Computed values

At the r²SCAN level, NbHfN2 [Pbcm] shows an optical reflectivity R at 450 nm of 39 %, an optical reflectivity R at 550 nm of 38 %, an optical reflectivity R at 633 nm of 34 % and an optical reflectivity R at 650 nm of 34 %.

At the r2SCAN+U level, Rb2Cu(H2P2O7)2·2H2O [P-1] shows a principal component of the electric field gradient at the rubidium site of -3.16 ×10²¹ V/m², a Rb quadrupolar asymmetry parameter η_Q of 0.35, an unsigned quadrupole coupling constant (QCC) of Rb of 10.2 MHz, a highest nuclear quadrupole resonance frequency of rubidium of 5.20 MHz, a principal component of the electric field gradient at the copper site of -24.5 ×10²¹ V/m² and a Cu quadrupolar asymmetry parameter η_Q of 0.11.